DFT results

* h-BN-like GaN with 16.7% Lu substitution on the cation sublattice, layers constrained to be planar, on a wurtzite-phase (0001) template at +1% epitaxial strain, single quasirandom Ga₄₀Lu₈N₄₈ supercell: r2SCAN (remark: not checked against measurements) lattice parameter a 3.305 Å, cell parameter c 4.989 Å
* the third transition state in the aqueous oxidation of the Si-H bond of Si(OH)F2-H by peracetic acid, 3 further explicit waters, etchant at 1 mol/L, multistep oxidation; at this point: Si-O forms: B3LYP-D4/C-PCM distance between the central Si and the leaving H 1.467 Å, modulus of the imaginary frequency ωi 82 cm-1, length of the forming Si–O bond 2.595 Å, angle θ between the incipient bond and the bond to the leaving group (LG) 77 degrees